HSE06 ΔSCF on r²SCAN+rVV10 geometries predicts that a Cl atom (bonded to Ta, and to Hf of the surface; Cl-Ta 2.53 Å, Cl-surface Hf 2.89 Å) of intact adsorbed TaCl5 on hydroxylated monoclinic HfO2(-111), with 2.3 terminal OH and 2.3 bridging OH per nm² (coverage 0.76 per nm²) (remark: not checked against measurements; a bond of the surface opens) has a Cl 2p3/2 chemical shift referenced to gas-phase TaCl5, mean of 5 Cl bonded to Ta of -2.18 eV.

PBEsol ΔSCF on r²SCAN+rVV10 geometries predicts that a Cl atom (in Cl3Ta; bonded to Ta) of the adsorbed product of the step O-H* + O-TaCl4* → (O)2TaCl3* + HCl (earlier: TaCl5 binds at O-H and loses Cl as HCl) on hydroxylated α-Al2O3(0001) surface with 15.3 bridging OH groups per nm² (surface concentration Γ = 0.73 nm⁻²) (remark: not checked against measurements; the product may have lower forms) has a Cl 2p3/2 chemical shift referenced to gas-phase TaCl5, mean of 5 Cl bonded to Ta of -2.74 eV.